Calculated properties

Calculations on Mg₃Pd₂In [P4/mmm] with LDA (remark: doubtful: it includes the strain energy of another functional's geometry) yield a formation energy of -0.55 eV per atom.